Computed values

crystal & space group & case & functional & result \\
\hline
anti-CdI2-type Ti2O & P-3m1 & - & r²SCAN & formation enthalpy -1.99 eV per atom \\
Au$_{2}$Pd$_{5}$Sb & I4/mmm, tetragonal & (116)-oriented surface & r²SCAN & specific surface energy 1.27 J m⁻² \\
BeZn$_{4}$S$_{5}$ & I$\bar{4}$m2, tetragonal & - & DD-RSH-CAM with spin-orbit coupling & offset of the lowest direct gap above the band gap calculated with DD-RSH-CAM 0.00 eV \\
Co$_{3}$Er$_{2}$Si$_{5}$ & C2/c, monoclinic & - & r²SCAN & bulk modulus 153 GPa \\